Task: estimate the GGA-PBEsol result for C on In's site in zinc-blende InAs (F-43m) (charge +1) (remark: from a small supercell, whose images affect the defect strongly; the host's gap nearly or wholly closes in this functional).
Answer: stretching force constant between carbon and each of its 4 nearest arsenic atoms 3.7 eV/Å²